Simulation summary

Formula  Space group  Theory  Volume per atom [Å^3/atom]
CaGe2  I4/mmm  PBEsol  21.4